DFT results

We ran r2SCAN+rVV10 on Si2Cl6 adsorbed on hydroxylated bixbyite Y2O3(111), with 3.1 bridging OH per nm² (coverage 0.52 per nm², intact) (remark: partly dissociated, with a bond stretched by over 18%; at best metastable, as a reacted form is lower in r2SCAN+rVV10) and found that its shortest bond length between an Cl atom of the adsorbate and an Y atom of the surface is 2.88 Å, its shortest bond length between an Si atom of the adsorbate and an O atom of the surface is 1.62 Å, its minimum H-bond length, surface O-H···Cl (H···acceptor distance) is 2.26 Å, its largest adsorption-induced change in Si-Cl bond length is 0.399 Å and its largest Si-Si bond length change, adsorbed minus free molecule is 0.050 Å.

When amorphous gallium zinc oxide (Ga:Zn = 2:1 in atomic ratio) with interstitial hydrogen (sample #4, 168 atoms) is calculated with HISS + transition-state theory with r2SCAN prefactors (remark: a learned potential made the glass; the activation energy is too high, to judge by measurements), the base-10 logarithm of the defect diffusivity in cm²/s at 100 °C in the +1 charge state is -22.1, the base-10 logarithm of the defect diffusivity in cm²/s at 200 °C in the +1 charge state is -17.6, the base-10 logarithm of the defect diffusivity in cm²/s at 300 °C in the +1 charge state is -14.6 and the base-10 logarithm of the defect diffusivity in cm²/s at 400 °C in the +1 charge state is -12.5.

When hexagonal BaSnZn [P63/mmc] (r²SCAN geometry) is calculated with r2SCAN, the ρ₀λ product along a (constant mean free path approximation) is 77.8 ×10⁻¹⁶ Ω m², the product of bulk resistivity and electron mean free path for current along c, with constant mean free path is 188 ×10⁻¹⁶ Ω m² and the resistivity-mean free path product ρλ in the constant-λ approximation (from the orientationally averaged conductivity) is 96.7 ×10⁻¹⁶ Ω m².

When the aqueous oxidation of the Si-H bond of Si(SiH3)3-H (a cluster model of silicon) by H2O2 with NH3 (3 further explicit waters, etchant at 1 mol/L, its parts already together, multistep oxidation) is calculated with LC-ωPBE-D3(BJ)/SMD//B3LYP-D4 (remark: this method missed its lab check; the change with temperature is unreliable), the log10(k_Eyring/s⁻¹) per bond at 80 °C with 1 mol/L pre-associated etchant is -11.0.